First-principles data

Compound & Space group & Theory & Remark & E$_{form}$ [eV/atom] & experiment \\
\hline
LiAsCl$_6$ & No. 148 & GGA-PBEsol & - & -0.8 & - \\
Hf2VCN2 & P3m1 & LDA & doubtful: it includes the strain energy of another functional's geometry & -1.5 & - \\
IrPdSi2 & P4/mmm & PET-OMat-S (machine-learned potential) & - & -0.3 & - \\
Ru$_2$Ti & No. 140 & GGA-PBE & doubtful: it includes the strain energy of another functional's geometry & 0.1 & - \\
Mg3LuSc2 & P-3m1 & LDA & - & 0.0 & - \\
WTiN & No. 156 & PET-MAD-S 1.6 (machine-learned potential) & - & -0.9 & - \\
CuPtWTi & No. 99 & PET-OMAD-S (machine-learned potential) & - & -0.2 & - \\
CdSe & No. 225 & AM05 & - & -0.5 & CdSe (α, P63mc): formation enthalpy -142.6 kJ/mol (298.15 K, Knudsen/torsion effusion) \\